Calculated properties

Formula	Space group	Case	Functional	Remark	Result
the reaction MoH2Cp2* + O* → MoH2(cyclo[CCHCHCHCH])(Cp)* + OH* on Mo(110) precovered with 6.8 O per nm²	-	1.75 nm² cell	rev-vdW-DF2	-	transition-state C–H bond length for the bond being broken 1.52 Å; dTS(H-O), forming bond 1.17 Å; imaginary frequency of the transition state (magnitude, rigid slab) 1172 cm^-1; net atomic Bader charges summed over the adsorbate in the transition state -1.86 e
W(110) (clean surface)	-	Mo(CO)6 adsorbed on a full inhibitor layer of bis(dimethylamino)dimethylsilane (bound by SiMe2(NMe2)2 → SiC4H12N* + C2H6N*; 1.3 per nm²), 1.48 nm² slab cell, gas phase at 10 Pa	transition-state theory on optB88-vdW//r²SCAN+rVV10	not checked against measurements; it binds more strongly between the inhibitors; with estimated vibrations	log10 of the equilibrium fractional coverage of the molecular (non-dissociated) precursor state at 250 °C, ignoring its reactions -8.1
amorphous SiO₂ with a surface OH density of 4.1 nm⁻²	-	S atom (in a molecule with no bond to the surface; bonded to H and C; accepting an H bond from O, donating an H bond to O) of intact adsorbed PhSH, areal coverage of 0.69 per square nanometer	HSE06 ΔSCF on r²SCAN+rVV10 geometries	its lab check passed, but had no case like this; one small patch, and a learned potential made the glass; the surface is metastable, as it has a lower form	S 2p3/2 XPS peak position on a binding-energy scale zeroed at the adsorbate-free surface's vacuum level and calibrated with one measured line 169.11 eV
LaIr4B4	P42/n	r2SCAN structure	r²SCAN with spin–orbit coupling + Boltzmann transport with a constant mean free path	not checked against measurements	relative resistivity change in a transverse magnetic field (orbital effect, averaged over three axes, B times mean free path of 100 T nm) 1.8 %; relative resistivity change in a transverse magnetic field (orbital effect, averaged over three axes, B times mean free path of 1000 T nm) 47 %; longitudinal orbital magnetoresistance Δρ/ρ at Bℓ = 100 T nm, averaged over three axes 0.96 %; longitudinal orbital magnetoresistance Δρ/ρ at Bℓ = 1000 T nm, averaged over three axes 29 %
osmium	P6₃/mmc	unsupported nanowire of diameter 0.87 nm with its axis along [101̄0], made, 20-atom repeat unit	RPBE on rescaled r²SCAN geometries	functionals differ widely on its moments	N(EF) 1.66 states/(eV atom)
hydroxylated m-HfO₂(1̄11) with terminal and bridging OH coverages of 2.3 and 2.3 nm⁻²	-	C atom (bonded to 3 H and O) of intact adsorbed MeOH, areal coverage of 0.76 per square nanometer	r²SCAN on r²SCAN+rVV10 geometries	-	ground-state partial charge on C from Bader analysis 0.49 e; atoms-in-molecules (AIM) charge on C with the core vacancy present and its charge counted -0.58 e; adsorbate Bader electron gain in the core-hole state (overstates charge transfer) 0.14
dissociative electron attachment to gas-phase H₂NO yielding O⁻ and NH₂	-	-	B2GP-PLYP-D3(BJ)//ωB97X-D3(BJ)	not checked against measurements	0 K thermochemical threshold energy 2.33 eV
rearranged form of fluorinated rutile TiO2(110), with terminal F and bridging F, after replacing 3.5 O per nm² by 2 F each	-	lateral cell area of 1.15 nm²	r²SCAN+rVV10	a rebuilt layer, which a real surface needn't reach; sensitive to the slab's thickness	valence band maximum of the slab's upper half relative to vacuum -9.56 eV; conduction band edge of the slab's upper half on the absolute (vacuum) scale -6.48 eV
Se at the fcc Cu Σ5 (310)[001] symmetric tilt GB	-	one segregated atom for every 0.81 nm² of boundary	DFT-r2SCAN	not checked against measurements	solute segregation energy at the fracture surface, lowest-energy site of both surfaces, relative to a substitutional site in bulk Cu (negative means attraction to the surface) -2.88 eV
Si dangling bond backed by two Si and one Ge near the interface of the HfO₂/SiO₂ stack on Si₀.₅Ge₀.₅(001) strained to Si	-	0.6 Å into the Si0.5Ge0.5 from interface 4, the lower (001) face of Si0.5Ge0.5 against SiO2, total charge 0, reaction: Si• + H2 → Si-H + H	RPBE	one path at one site in one model; the released atom ends up bonded, not free; the products have a lower arrangement; the same calculation in HSE06 missed its lab check	EFS relative to neutral DB + H₂(g) 0.80 eV
alpha-aluminium oxide	-	pair made of Si at the Al position and the Al vacancy (Si_Al–V_Al), charge -2, C3 symmetry, atom: the defect's Si, with 6 O as neighbours	DFT-r2SCAN	-	largest eigenvalue of the on-site force-constant matrix (all other atoms held fixed) 28.8 eV/Å²; second-largest eigenvalue of the single-atom Hessian (all other atoms frozen) 28.7 eV/Å²; smallest eigenvalue of the on-site force-constant matrix with all other atoms held fixed 22.8 eV/Å²
InGaZnO₄ (amorphous)	-	14 O atoms (those within 4 Å of the defect) at an O vacancy (charge 0; the missing O was bonded to 2 In, 1 Ga and 1 Zn; nearest metals In at 1.8 Å, Zn at 1.9 Å, Ga at 2.2 Å, In at 2.7 Å and Zn at 3.2 Å)	DFT-r2SCAN	not checked against measurements; a learned potential made the glass	average O 1s XPS binding-energy shift (initial-state approximation, referenced to the same atoms without the defect) 0.03 eV
electron-induced cleavage of a free MoCl₄(NH₂) molecule into neutral MoCl₄, the NH₂⁺ fragment ion and 2 outgoing electrons	-	-	B2GP-PLYP-D3(BJ)//ωB97X-D3(BJ)	not checked against measurements	0 K thermochemical threshold energy 13.38 eV
amorphous In-Zn oxide (In:Zn = 1:3)	-	In atom (bonded to 5 O; to 6 O without the defect; 2.21 Å from the defect) at an O vacancy (charge 0; the missing O was bonded to 1 In and 3 Zn; nearest metals Zn at 1.7 Å, Zn at 1.9 Å, In at 2.2 Å, Zn at 2.4 Å and Zn at 3.1 Å)	HSE06 on r²SCAN geometries	such values missed their lab check, which had only other elements; a learned potential made the glass; it may ionize in a larger cell	C_Q (e²qQ/h) of ¹¹⁵In 225 MHz
gaseous PH(CF3)	-	name: hydrido(trifluoromethyl)phosphorus	ωB97M-V//ωB97X-D3(BJ)	-	energy change on relaxation and rearrangement of the cation after vertical ionization -1.99 eV; E(anion, optimized) − E(anion, neutral geometry) -0.14 eV
CO adsorbed on Ru(0001) with an I precoverage of 4.9 nm⁻²	-	simulation cell of 1.02 nm² in the surface plane	r²SCAN+rVV10//rev-vdW-DF2	the same calculation in rev-vdW-DF2 missed its lab check on clean surfaces	energy of adsorption (negative = exothermic) -2.20 eV; change in adsorption energy relative to the clean surface (positive = weaker binding) 0.02 eV
otherwise H-covered Si(001)-2×1	-	band of the antisymmetric Si-H stretch of SiH3 bonded to Ge (2 modes per cell) at the reacting site after the step SiH3CH3(g) → SiH3* + CH3* (at neighbouring atoms of two dimers in one row (bare Ge and bare Ge)), 2.4 nm² cell	rev-vdW-DF2	the product may have lower forms	intensity-weighted ⟨ν̃_harm⟩ 2146 cm^-1
rock-salt MgO with 1 Be for Mg in 16 formula units	-	(001) film clamped to the lattice of NbN, space group Cm, pseudocubic axes a ≤ b, single domain at 0 K and fixed strain	DFT (LDA)	the same calculation in r2SCAN+rVV10 missed its lab check; r2SCAN+rVV10 misses the rise in permittivity seen in real (Be,Mg)O films	mean static dielectric constant ε0 15.1; static out-of-plane permittivity 7.81; εa(0) 18.7; εb(0) 18.7; static k value in the c direction 7.81
aqueous conversion of [Ni(C2H3O2)(H2O)5]⁺ (octahedral, triplet, ligand bound by 1 carboxyl O) to [Ni(C2H3O2)(H2O)4]⁺ (octahedral, triplet, ligand bound by 2 carboxyl O)	-	balanced by liquid water; ligand, in any protonation state: acetate	ωB97M-V/SMD//B3LYP-D4 with no outer waters	not checked against measurements	ΔG°(25 °C) 4.4 kJ mol⁻¹
β-trisilicon tetranitride	-	pair made of Ge at the Si position and the N vacancy (Ge_Si–V_N), charge -2, spin 1/2, on the N site with 3 Si at a mean 1.74 Å, about Cs symmetry, nucleus: N with 2 Si at 1.66 to 1.67 Å and 1 Ge at 2.15 Å, 2.15 Å from the atom with the most spin, mean of 2 alike	DFT-HSE06	-	p-projected spin magnetization within the atom's PAW sphere 0.051 electrons
clean Ru(0001) vs. amorphous SiO₂ with 4.1 OH/nm²	-	initial uptake of RuO4 after the inhibitor hexafluoroacetylacetone (enol) (100 Pa; a full layer wherever it stays), precursor partial pressure 10 Pa	transition-state theory on r²SCAN+rVV10 (no better than guessing on published processes)	this method missed its lab check on sticking probabilities; first steps on ideal surfaces, not a film's selectivity; one patch of a glass that a learned potential made; the limits are for a further step that takes 1 s or no time; the slab has a lower form; this approach missed its lab check on selectivity; uptake on Ru(0001) is rough	lower limit of log_10[R_uptake(Ru(0001))/R_uptake(SiO₂)] at 150 °C 3.9; lower limit of log_10[R_uptake(Ru(0001))/R_uptake(SiO₂)] at 250 °C 3.3; lower limit of log_10[R_uptake(Ru(0001))/R_uptake(SiO₂)] at 350 °C 2.9; upper limit of log10(R_Ru(0001)/R_SiO₂) for uptake at 150 °C 16.0; upper limit of log10(R_Ru(0001)/R_SiO₂) for uptake at 250 °C 15.4; upper limit of log10(R_Ru(0001)/R_SiO₂) for uptake at 350 °C 15.0
bare (110) face of NiAl	-	Cl atom (bonded to W) of intact adsorbed WCl5, areal coverage of 1.08 per square nanometer	r²SCAN on r²SCAN+rVV10 geometries	a charge-transfer final state, so the main line may lie higher; may include a change of magnetic state	atoms-in-molecules (AIM) charge on Cl with the core vacancy present and its charge counted 0.02 e; adsorbate Bader electron gain in the core-hole state (overstates charge transfer) 0.86
a free-standing (111) film of 10 cation layers cut from polar orthorhombic (Pca21) ZrO2	-	polar axis c, with 4 H2O taken up on each face and 1 × (H⁺ taken off on the positive face and H⁺ added on the negative face) per 46 Å² cell	r²SCAN+rVV10	not checked against measurements	mean bond length ⟨d⟩ between OH and its 2 cation neighbours on the face with negative bound charge 2.22 Å; mean Bader charge on OH bonded to 2 cations at the negative polar face -0.71 e; mean Bader charge of H2O bound to no cations (at the polarization's negative face) -0.02 e; mean metal–H₂O distance for H₂O bonded to 1 metal atom at the negative polar face 2.36 Å; Bader charge averaged over H₂O species bonded to 1 cation at the surface with negative bound charge 0.00 e
Al₂O₃/4H-SiC(0001) interface	-	Si atom (bonded to 1 H at 1.48 Å and 3 C at 1.88 Å; 0.9 Å into the 4H-SiC from the interface at the Si face (0001) of 4H-SiC) in a stack	DFT-HSE06	one small model of the interface	net charge on Si from ground-state IAO population analysis 0.94 e
surface reaction CHNH₂_ads → CHNH_ads + H_ads on single-crystal Ir(111)	-	-	optB88-vdW//rev-vdW-DF2	the same calculation in rev-vdW-DF2 missed its lab check	reaction barrier measured from the adsorbed reactant 1.18 eV
amorphous In-Ga-Zn oxide (In:Ga:Zn = 2:1:2)	-	O atom (bonded to 1 In, 1 Ga and 2 Zn; to 1 In, 1 Ga and 1 Zn without the defect; 3.08 Å from the defect) at an O vacancy holding two H (charge 0; as two H on metals; the missing O was bonded to 2 In, 1 Ga and 1 Zn; nearest metals Zn at 1.9 Å, In at 2.2 Å, Ga at 2.3 Å, In at 2.6 Å and Zn at 3.1 Å)	DFT-r2SCAN	not checked against measurements; a learned potential made the glass; includes a lasting rearrangement of the glass; with the core hole its sign may differ	initial-state O 1s binding energy relative to the average for oxygen in the defect-free film -0.03 eV; O 1s binding energy shift in the initial-state approximation, relative to the same atom without the defect -0.06 eV
isolated neutral Ag–Pt diatomic system	-	lowest electronic state identified	scalar-relativistic r²SCAN	-	HOMO energy at 0.9 Å -5.97 eV; HOMO energy at 1 Å -5.72 eV; HOMO energy at 1.1 Å -5.03 eV; HOMO energy at 1.2 Å -5.09 eV; HOMO energy at 1.3 Å -4.48 eV; HOMO energy at 1.4 Å -4.45 eV
2H-MoSe2 (P63/mmc) with Ta on 2% of the Mo sites (3.2×10²⁰ cm⁻³)	-	bulk layered crystal, periodic array of neutral dopants, at the undoped r2SCAN+rVV10 lattice, site symmetry -6m2	r²SCAN+rVV10	not checked against measurements	average bond length around Ta 2.563 Å; shift of Ta away from its nominal lattice site 0.00 Å; average first-nearest-neighbor (1NN) distance at the host site prior to substitution 2.530 Å
CH₃CHC* dissociation to CH₂CHC* + H* on Si-terminated IrSi(011) (cell axes ordered b < a < c)	-	-	rev-vdW-DF2	-	transition-state C–H bond length for the bond being broken 1.68 Å; imaginary frequency of the transition state (magnitude, rigid slab) 594 cm^-1; net atomic Bader charges summed over the adsorbate in the transition state -0.57 e; ZPE correction to the forward barrier -0.13 eV
gaseous GaMe(OMe)2	-	name: dimethoxo(methyl)gallium	r²SCAN-D4//ωB97X-D3(BJ)	not checked against measurements	vertical ionization energy 9.02 eV; adiabatic IP (cation undergoes rearrangement) 8.41 eV; EA (adiabatic) 0.43 eV; VDE of the anion 1.47 eV